First-principles data

- AsTeSe3 [P2_1/m, #11]: HSE06 + SOC undoped Seebeck coefficient at 300 K in the density-of-states scattering model -2 uV/K, undoped Seebeck coefficient at 600 K in the density-of-states scattering model 1 uV/K, undoped Seebeck coefficient at 900 K in the density-of-states scattering model 5 uV/K
- ZrZnMgO4 [Imma, #74], T = 300 K: r²SCAN lattice thermal conductivity along the a axis within a single 100 nm grain 5.5 W/m·K, κL along b in a single 100 nm grain 7.1 W/m·K, phonon thermal conductivity in the c direction inside one 100 nm grain 4.6 W/m·K
- SrGeSe2 [Pmc2_1, #26], conduction electrons: r2SCAN + SOC (remark: The undoped crystal's own electrons and holes change the coefficient by 10 μV/K or more up to 10¹⁸ per cm³ at 900 K, and the second set's often at heavier doping and lower temperature too. Those values hang on the gap, and on giving electrons and holes the same relaxation time. r2SCAN usually makes a gap too narrow. HSE06 gives these bands a gap of 1.07 eV) Seebeck coefficient S at T = 600 K and doping concentration 1e+18 cm⁻³ -467 uV/K, Seebeck coefficient S at T = 600 K and doping concentration 1e+19 cm⁻³ -272 uV/K, Seebeck coefficient S at T = 600 K and doping concentration 1e+20 cm⁻³ -107 uV/K
- NiAs-type nickel polonide: PBEsol + SOC rms Fermi velocity √⟨v_F²⟩ 0.48 ×10⁶ m/s, logarithmic average phonon frequency ω_log 12 meV, Allen–Dynes root-mean-square phonon frequency ω2 13 meV, Eliashberg function moment 2∫ω α²F(ω) dω 76 meV², phonon energy at 50% of the integrated e-ph coupling strength λ 12 meV, highest phonon energy ħω_max 24 meV
- Mg6MnVO8 [P4/mmm]: r2SCAN+U highest phonon frequency ω_max 697 cm^-1, highest Γ-point LO phonon wavenumber 687 cm^-1, average phonon wavenumber 372 cm^-1, ΘD from the first moment of the phonon DOS 713 K, largest phonon band gap 0 cm^-1, zero-point vibrational energy (ZPVE) 69.1 meV per atom
- AgAlSe2O8 [C2/m, #12]: r²SCAN (remark: has imaginary modes; without LO-TO splitting) highest optical phonon frequency at Γ 971 cm^-1
- LaCsS2 [R-3m, #166]: r2SCAN+rVV10 (remark: without LO-TO splitting) highest optical phonon frequency at Γ 247 cm^-1
- 27R-silicon carbide: r²SCAN mean LO phonon frequency ωLO 121 meV
- 6H-TcBaO3 [P6_3/mmc, #194], T = 300 K: r²SCAN phonon thermal conductivity (κph) 5.4 W/m·K, isotopically pure lattice thermal conductivity 5.5 W/m·K, phonon thermal conductivity for a grain size of 100 nm 3.7 W/m·K, lattice thermal diffusivity αL 2.2 mm²/s, volumetric specific heat at constant volume 2.47 MJ/(m³ K), heat-capacity-weighted phonon–phonon linewidth in per cent of frequency 1.4
- LaPtGe [I41md]: r²SCAN plasma frequency ωp 3.0 eV, rms Fermi velocity √⟨v_F²⟩ 0.37 ×10⁶ m/s, logarithmic average phonon frequency ω_log 9.4 meV, Allen–Dynes root-mean-square phonon frequency ω2 11 meV, Eliashberg function moment 2∫ω α²F(ω) dω 120 meV², phonon energy at 50% of the integrated e-ph coupling strength λ 8.9 meV
- RbAgZrSeS2 [P21/m]: r2SCAN+rVV10 √⟨u²⟩ per Cartesian component for Rb at 0 K 0.053 Å, √⟨u²⟩ per Cartesian component for Ag at 0 K 0.047 Å, √⟨u²⟩ per Cartesian component for Zr at 0 K 0.040 Å, √⟨u²⟩ per Cartesian component for Se at 0 K 0.045 Å, √⟨u²⟩ per Cartesian component for S at 0 K 0.051 Å
- Sb4O5Cl2 [P2_1/c, #14], valence-band holes: r2SCAN + SOC Seebeck coefficient S at T = 600 K and doping concentration 1e+18 cm⁻³ 529 uV/K, Seebeck coefficient S at T = 600 K and doping concentration 1e+19 cm⁻³ 333 uV/K, Seebeck coefficient S at T = 600 K and doping concentration 1e+20 cm⁻³ 158 uV/K, Seebeck coefficient S at T = 600 K and doping concentration 1e+21 cm⁻³ 86 uV/K
- TiHfS4 [C2/m, #12]: r2SCAN and r2SCAN+rVV10 largest ωLO among the polar modes 363 cm^-1
- Bi2Se2S [R-3m], at 600 K: r2SCAN+rVV10 phonon thermal conductivity (κph) 1.2 W/m·K, isotopically pure lattice thermal conductivity 1.2 W/m·K, phonon thermal conductivity for a grain size of 100 nm 0.97 W/m·K, lattice thermal diffusivity αL 0.84 mm²/s, volumetric specific heat at constant volume 1.46 MJ/(m³ K), heat-capacity-weighted phonon–phonon linewidth in per cent of frequency 7.4
- GaKP4O12 [C2/m, #12]: r²SCAN static dielectric constant 5.3
- swedenborgite (Be4NaSbO7), T = 600 K: r²SCAN phonon thermal conductivity (κph) 6.7 W/m·K, isotopically pure lattice thermal conductivity 6.8 W/m·K, phonon thermal conductivity for a grain size of 100 nm 5.1 W/m·K, lattice thermal diffusivity αL 1.6 mm²/s, volumetric specific heat at constant volume 4.10 MJ/(m³ K), heat-capacity-weighted phonon–phonon linewidth in per cent of frequency 3.6